PBE predicts that orthorhombic TiTaGe4 in F222 has a ΔEf of -0.31 eV/atom.

r2SCAN predicts that monoclinic LiPSe2 in C2/m has an a of 7.895 Å, a unit-cell edge length b of 7.878 Å, a c-axis length of 5.615 Å, a volumetric mass density of 3.749 g/cm^3, an average nearest-neighbour interatomic distance of 2.392 Å and an angle β between the conventional lattice vectors a and c of 96.50 °.

PBEsol gives Hf3ZrO8 in Pmm2 (-1.6% biaxial strain in the (100) plane) an elastic strain energy of 6.106 meV per atom and an average in-plane stress (tensile positive) of -5.493 GPa.

WC gives Au2Se3 in Fdd2 (remark: doubtful: it includes the strain energy of another functional's geometry) a ΔEf of 0.03 eV/atom.

PBE gives tetragonal AlInMnNi in P4/mmm (under biaxial strain of +3% in the (001) plane) a D(E) averaged from about 0.2 eV below to about 0.2 eV above EF of 0.558 states/eV per atom, an electron spin polarization in an energy window around EF of -6.22 %, a maximum local spin moment of 2.949 μB, an elastic strain energy of 8.473 meV per atom and an average in-plane stress (tensile positive) of 3.329 GPa.

PET-OMat-S (machine-learned potential) gives MnFeCoSn in F-43m (-2.25% uniaxial strain along [110], other dimensions held) an elastic strain energy of 6.464 meV per atom and a uniaxial stress σ (positive in tension) of -7.117 GPa.

PET-OMat-S (machine-learned potential) predicts that trigonal NaSbTe2 in P3m1 has a second-order elastic constant C44 of 4.46 GPa, a Voigt-Reuss-Hill Poisson ratio ν_VRH of 0.321, an aggregate compressional wave velocity VP of 2.473 km s⁻¹, a polycrystalline shear wave velocity of 1.269 km s⁻¹ and a θD from the mean sound velocity of 122.7 K.

rev-vdW-DF2 predicts that monoclinic VMo3Te2S6 in Pm (+1.6% [100] uniaxial strain, lateral dimensions fixed) has a D(E) averaged from about 0.4 eV below to about 0.4 eV above EF of 0.414 states/eV per atom.

r2SCAN+D4 predicts that NaCl-type TmAs has a D(E) averaged from about 0.2 eV below to about 0.2 eV above EF of 2.522 states/eV per atom, an average Fermi velocity of 1.209 10⁵ m/s, an electron spin polarization in an energy window around EF of -90.05 % and a maximum local spin moment of 1.632 μB.

r2SCAN gives CsZnNiF6 in Imma a maximum local spin moment of 2.180 μB.

HSE06 gives C40 CrSi2 in P6222 (+2% uniaxial strain along [0001]) a calculated min. direct gap of 1.665 eV. Measurements on unstrained CrSi2 (P6222) find a smallest direct gap of 0.67 eV (optical absorption).

r2SCAN+rVV10 predicts that TiAsCl in P3m1 (+3% biaxial strain in the (0001) plane) has a cell volume per atom of 22.5 Å³ per atom.

PBE predicts that wurtzite AlN in P63mc (-0.5% biaxial strain in the (0001) plane) has an elastic strain energy of 0.759 meV per atom and an average in-plane stress (tensile positive) of -2.290 GPa.

PBE+U predicts that orthorhombic TbGdPt2Si4 in Immm has a ΔEf of -0.96 eV/atom.

PBEsol gives rhombohedral SrTiO2 in R3m a net magnetization of 0.25 μ_B/atom.

WC predicts that a 2D sheet of As6SSe4Te4 (with the lattice vectors of Sb6SSe4Te4) (remark: doubtful: a control may not isolate what it is meant to, or may not be quite as described) has an ionisation energy of 5.51 eV.